Computed values

compound; system; theory; remark; baseline mean ICOHP per surviving Si–C back bond, prior to modification, surface Si that goes on to bond 1 added Cl [eV]; mean ICOHP per intact Si–C back bond in the modified surface, surface Si carrying 1 added Cl [eV]
4H-SiC(0001), with one H on each top Si atom, after adsorbing 2.0 HCl per nm²; surface area of 0.98 nm² per cell; r2SCAN+rVV10; "a rebuilt layer, which a real surface needn't reach; from a provisional projection; on the hexagonally stacked one of this polytype's two terraces"; -7.02; -7.28